At the HSE06+SOC level, hole transport in TiGeTe4 (Cmc21, no. 36) shows a thermopower at 300 K for a doping level of 1e+18 cm⁻³ of 402 μV/K, a thermopower at 300 K for a doping level of 1e+19 cm⁻³ of 212 μV/K, a thermopower at 300 K for a doping level of 1e+20 cm⁻³ of 97 μV/K and a thermopower at 300 K for a doping level of 1e+21 cm⁻³ of 33 μV/K.
At the HSE06+SOC level, hole transport in InGa7N8 (Cm, no. 8) shows a thermopower at 300 K for a doping level of 1e+18 cm⁻³ of 611 μV/K, a thermopower at 300 K for a doping level of 1e+19 cm⁻³ of 414 μV/K, a thermopower at 300 K for a doping level of 1e+20 cm⁻³ of 225 μV/K and a thermopower at 300 K for a doping level of 1e+21 cm⁻³ of 83 μV/K.
At the r2SCAN+SOC level, electrons in InAlN2 (I-42d) shows a thermopower at 300 K for a doping level of 1e+18 cm⁻³ of -291 μV/K, a thermopower at 300 K for a doping level of 1e+19 cm⁻³ of -120 μV/K and a thermopower at 300 K for a doping level of 1e+20 cm⁻³ of -32 μV/K.
At the r2SCAN+SOC level, holes in HfZrON2 (I4mm) shows a thermopower at 300 K for a doping level of 1e+18 cm⁻³ of 682 μV/K, a thermopower at 300 K for a doping level of 1e+19 cm⁻³ of 484 μV/K, a thermopower at 300 K for a doping level of 1e+20 cm⁻³ of 286 μV/K and a thermopower at 300 K for a doping level of 1e+21 cm⁻³ of 97 μV/K.
At the HSE06 level, electrons as charge carriers in Li3PrBi2 (P-3m1, no. 164) shows a thermopower at 300 K for a doping level of 1e+18 cm⁻³ of -14 μV/K, a thermopower at 300 K for a doping level of 1e+19 cm⁻³ of -52 μV/K, a thermopower at 300 K for a doping level of 1e+20 cm⁻³ of -97 μV/K and a thermopower at 300 K for a doping level of 1e+21 cm⁻³ of -44 μV/K.
At the r2SCAN+SOC level, electrons in ScPSe4 (P-1) (remark: The undoped crystal's own electrons and holes change the coefficient by 10 μV/K or more up to 10¹⁸ per cm³ at 900 K, and the second set's often at heavier doping and lower temperature too. Those values hang on the gap, and on giving electrons and holes the same relaxation time. r2SCAN usually makes a gap too narrow. HSE06 gives these bands a gap of 1.72 eV) shows a thermopower at 300 K for a doping level of 1e+18 cm⁻³ of -538 μV/K, a thermopower at 300 K for a doping level of 1e+19 cm⁻³ of -341 μV/K, a thermopower at 300 K for a doping level of 1e+20 cm⁻³ of -153 μV/K and a thermopower at 300 K for a doping level of 1e+21 cm⁻³ of -30 μV/K.
According to r2SCAN+SOC, electrons as charge carriers in Cs2MgH4 (I4/mmm, no. 139) has a thermopower at 300 K for a doping level of 1e+18 cm⁻³ of -513 μV/K, a thermopower at 300 K for a doping level of 1e+19 cm⁻³ of -317 μV/K, a thermopower at 300 K for a doping level of 1e+20 cm⁻³ of -141 μV/K and a thermopower at 300 K for a doping level of 1e+21 cm⁻³ of -55 μV/K.
According to r2SCAN+SOC, hole transport in PbNb3S6 (P63/mcm, no. 193) (remark: The undoped crystal's own electrons and holes change the coefficient by 10 μV/K or more up to 10²¹ per cm³ at 300 K, up to 10²¹ at 600 K and up to 10²¹ at 900 K, and the second set's often at heavier doping and lower temperature too. Those values hang on the overlap, and on giving electrons and holes the same relaxation time. r2SCAN can close a real gap. HSE06 gives these bands no gap) has a thermopower at 300 K for a doping level of 1e+18 cm⁻³ of 15 μV/K, a thermopower at 300 K for a doping level of 1e+19 cm⁻³ of 14 μV/K, a thermopower at 300 K for a doping level of 1e+20 cm⁻³ of 14 μV/K and a thermopower at 300 K for a doping level of 1e+21 cm⁻³ of 11 μV/K.
According to HSE06+SOC, hole transport in SrLa3MgAlO8 (Amm2, no. 38) has a thermopower at 300 K for a doping level of 1e+18 cm⁻³ of 694 μV/K, a thermopower at 300 K for a doping level of 1e+19 cm⁻³ of 496 μV/K, a thermopower at 300 K for a doping level of 1e+20 cm⁻³ of 300 μV/K and a thermopower at 300 K for a doping level of 1e+21 cm⁻³ of 116 μV/K.
At the r2SCAN+SOC level, electrons as charge carriers in CaZnOS (P63mc, no. 186) shows a thermopower at 300 K for a doping level of 1e+18 cm⁻³ of -334 μV/K, a thermopower at 300 K for a doping level of 1e+19 cm⁻³ of -152 μV/K and a thermopower at 300 K for a doping level of 1e+20 cm⁻³ of -43 μV/K.
At the r2SCAN+SOC level, hole transport in Tc2P3 (C2/m, no. 12) (remark: The undoped crystal's own electrons and holes change the coefficient by 10 μV/K or more up to 10²¹ per cm³ at 300 K, up to 10²¹ at 600 K and up to 10²¹ at 900 K, and the second set's often at heavier doping and lower temperature too. Those values hang on the overlap, and on giving electrons and holes the same relaxation time. r2SCAN can close a real gap. HSE06 gives these bands no gap) shows a thermopower at 300 K for a doping level of 1e+18 cm⁻³ of 7 μV/K, a thermopower at 300 K for a doping level of 1e+19 cm⁻³ of 7 μV/K, a thermopower at 300 K for a doping level of 1e+20 cm⁻³ of 8 μV/K and a thermopower at 300 K for a doping level of 1e+21 cm⁻³ of 8 μV/K.
According to r2SCAN+SOC, electrons as charge carriers in InAlP2 (P-4m2, no. 115) has a thermopower at 300 K for a doping level of 1e+18 cm⁻³ of -450 μV/K, a thermopower at 300 K for a doping level of 1e+19 cm⁻³ of -267 μV/K, a thermopower at 300 K for a doping level of 1e+20 cm⁻³ of -129 μV/K and a thermopower at 300 K for a doping level of 1e+21 cm⁻³ of -41 μV/K.